First-principles data

- Ba2AuO2I [No. 166]: r2SCAN meta-GGA length of lattice vector a 4.379 angstrom, unit-cell edge length c 31.24 angstrom, crystal density 6.054 g cm⁻³, nearest-neighbor distance averaged over all atoms 2.475 angstrom
- La4Se3SCl4 [Pm], +2.4% biaxial strain in the (001) plane: r2SCAN meta-GGA length of lattice vector a 7.783 angstrom, b lattice parameter 4.453 angstrom, unit-cell edge length c 8.955 angstrom, crystal density 5.172 g cm⁻³, nearest-neighbor distance averaged over all atoms 2.961 angstrom, d_min(Cl–first shell) 2.887 angstrom
- ordered ZnSe0.5Te0.5 [No. 160], +1% biaxial strain in the (0001) plane: r2SCAN meta-GGA length of lattice vector a 4.211 angstrom, unit-cell edge length c 20.29 angstrom, crystal density 5.392 g cm⁻³, nearest-neighbor distance averaged over all atoms 2.513 angstrom, d_min(Te–first shell) 2.608 angstrom, maximum first-shell bond length around tellurium 2.643 angstrom
- Zr4Sn2CN [No. 164]: r2SCAN meta-GGA length of lattice vector a 3.342 angstrom, unit-cell edge length c 14.62 angstrom, crystal density 7.377 g cm⁻³, nearest-neighbor distance averaged over all atoms 2.493 angstrom
- ScAuO2 [No. 194], -1% biaxial strain in the (0001) plane: DFT (PBEsol) length of lattice vector a 3.181 angstrom, unit-cell edge length c 12.20 angstrom, crystal density 8.509 g cm⁻³, nearest-neighbor distance averaged over all atoms 2.054 angstrom, d_min(Au–first shell) 2.039 angstrom, maximum first-shell bond length around gold 2.039 angstrom
- ordered Sn0.6Si0.3Ge0.1 [No. 160], at 1.5 GPa: r2SCAN meta-GGA length of lattice vector a 4.310 angstrom, unit-cell edge length c 52.85 angstrom, crystal density 5.092 g cm⁻³, nearest-neighbor distance averaged over all atoms 2.571 angstrom, d_min(Si–first shell) 2.389 angstrom, maximum first-shell bond length around silicon 2.621 angstrom
- TiSnO4 [No. 119]: r2SCAN meta-GGA length of lattice vector a 3.853 angstrom, unit-cell edge length c 10.20 angstrom, crystal density 5.059 g cm⁻³, nearest-neighbor distance averaged over all atoms 1.986 angstrom
- Ba2LaTaO6 [No. 148], -1% biaxial strain in the (0001) plane: r2SCAN meta-GGA length of lattice vector a 6.095 angstrom, unit-cell edge length c 14.97 angstrom, crystal density 7.142 g cm⁻³, nearest-neighbor distance averaged over all atoms 2.175 angstrom, d_min(O–first shell) 1.997 angstrom, maximum first-shell bond length around oxygen 1.997 angstrom
- Cu2GeS3 [Imm2], -0.75% uniaxial strain along [010]: r2SCAN meta-GGA length of lattice vector a 3.749 angstrom, b lattice parameter 11.02 angstrom, unit-cell edge length c 5.298 angstrom, crystal density 4.489 g cm⁻³, nearest-neighbor distance averaged over all atoms 2.244 angstrom, d_min(Cu–first shell) 2.271 angstrom [expt.: unstrained Cu2GeS3 (tetragonal): density 4.46 g/cm³ (experimental, not X-ray)]
- 8H-ZnS: r2SCAN meta-GGA length of lattice vector a 3.809 angstrom, unit-cell edge length c 24.91 angstrom, crystal density 4.134 g cm⁻³, nearest-neighbor distance averaged over all atoms 2.333 angstrom [expt.: a = 3.82, c = 24.96 Å (8H); ZnS (phase not stated): density 4.09 g/cm³ (Irtran 2)]
- CdGa2O4 [P-42m], -1.2% biaxial strain in the (001) plane: r2SCAN meta-GGA length of lattice vector a 4.284 angstrom, unit-cell edge length c 5.289 angstrom, crystal density 5.403 g cm⁻³, nearest-neighbor distance averaged over all atoms 1.897 angstrom, d_min(O–first shell) 1.848 angstrom, maximum first-shell bond length around oxygen 1.848 angstrom [expt.: unstrained CdGa2O4 (spinel, Fd-3m): density 6.62 g/cm³ (X-ray density)]
- ordered Mg0.5Zn0.5S [No. 33]: r2SCAN meta-GGA length of lattice vector a 6.775 angstrom, b lattice parameter 7.841 angstrom, unit-cell edge length c 6.362 angstrom, crystal density 3.023 g cm⁻³, nearest-neighbor distance averaged over all atoms 2.364 angstrom, average distance d_avg from S to the 4 nearest atoms 2.395 angstrom
- KNbO3 [P4mm], +1% uniaxial strain along [001]: r2SCAN meta-GGA length of lattice vector a 3.969 angstrom, unit-cell edge length c 4.148 angstrom, crystal density 4.575 g cm⁻³, nearest-neighbor distance averaged over all atoms 2.089 angstrom, d_min(Nb–first shell) 1.838 angstrom, maximum first-shell bond length around niobium 2.310 angstrom [expt.: unstrained KNbO3 (Amm2): density 4.64 g/cm³ (298 K); unstrained KNbO3 (tetragonal, P4mm): a = 3.997, c = 4.064 Å (phase above 224 C)]
- Ag2SnS2Te [No. 44]: r2SCAN meta-GGA length of lattice vector a 4.312 angstrom, b lattice parameter 12.43 angstrom, unit-cell edge length c 6.105 angstrom, crystal density 5.340 g cm⁻³, nearest-neighbor distance averaged over all atoms 2.514 angstrom
- C15 TaV2 [Fd-3m]: r2SCAN meta-GGA length of lattice vector a 7.107 angstrom, crystal density 10.46 g cm⁻³, nearest-neighbor distance averaged over all atoms 2.657 angstrom [expt.: a = 7.16 Å (MgCu2 type, neutron diffraction)]
- BaMg2N2 [No. 164]: r2SCAN meta-GGA length of lattice vector a 3.673 angstrom, unit-cell edge length c 6.699 angstrom, crystal density 4.538 g cm⁻³, nearest-neighbor distance averaged over all atoms 2.333 angstrom, average distance d_avg from Ba to the 6 nearest atoms 2.897 angstrom